First-principles data

formula  symmetry  system  theory  remark  result
delafossite CuAlO2  R-3m  -  hybrid DFT (HSE06)  -  calculated direct gap Eg^dir 3.97 eV
radium hafnium nitride RaHfN2  Cmce, #64  (010) surface  r2SCAN+rVV10  the crystal distorts in a learned potential  E_vac − E_CBM (semilocal DFT) 0.55 eV; semilocal ionisation potential IP = E_vac − EV 1.74 eV